Computed values

hexagonal V5Ge3 (#193)
functional: r2SCAN+rVV10
K_0: 129 GPa